{"formula": "C6H12F6O8S4Sr", "sg": "C2/c", "xc": "r²SCAN+rVV10 shifted to the HSE06 gap", "refractive index approximately perpendicular to (001) at a wavelength of 589 nm": 1.56, "b-axis refractive index at 589 nm": 1.57, "RI at 589 nm (vibration direction 5° from a)": 1.60}
{"formula": "CuNbO3Cl", "sg": "P-1, no. 2", "xc": "r²SCAN shifted to the HSE06 gap", "n(589 nm) at 37° from c": 2.05, "RI at 589 nm (vibration direction 40° from a)": 2.18, "b-axis refractive index at 589 nm": 2.27}